W2IrCo in P4/mmm, no. 123
functional: GGA-PBEsol
remark: without LO-TO splitting
highest Γ-point phonon frequency: 260 cm-1